{"compound": "Sb4S3Te2Se", "space_group": "Pm, #6", "method": "DFT-r2SCAN", "remark": "doubtful: it includes the strain energy of another functional's geometry", "formation enthalpy [eV/atom]": -0.22}
{"compound": "ordered W0.5Mo0.5Si2", "space_group": "C2/m, #12", "method": "DFT-PBEsol", "remark": "doubtful: it includes the strain energy of another functional's geometry", "formation enthalpy [eV/atom]": -0.52}
{"compound": "CoCuTe4", "space_group": "P21/c", "method": "DFT-PBE", "remark": "doubtful: it includes the strain energy of another functional's geometry", "formation enthalpy [eV/atom]": -0.09}
{"compound": "Ga3Al2Sb5", "space_group": "R3m", "method": "DFT (LDA)", "remark": "doubtful: it includes the strain energy of another functional's geometry", "formation enthalpy [eV/atom]": -0.14}
{"compound": "Ga4Sc3AlO12", "space_group": "P1", "method": "WC", "remark": "doubtful: it includes the strain energy of another functional's geometry", "formation enthalpy [eV/atom]": -2.77}
{"compound": "RuCo3Si8", "space_group": "Pm-3m, #221", "method": "DFT-PBEsol", "remark": "doubtful: it includes the strain energy of another functional's geometry", "formation enthalpy [eV/atom]": -0.47}
{"compound": "ditantalum silicide (Ta2Si)", "space_group": "I4/mcm, #140", "method": "DFT-PBE", "formation enthalpy [eV/atom]": -0.55, "experiment": "formation enthalpy -30.7 kcal/mol (tetragonal)"}
{"compound": "PtPd2NiSi2Ge2", "space_group": "Pm", "method": "DFT-PBEsol", "formation enthalpy [eV/atom]": -0.54}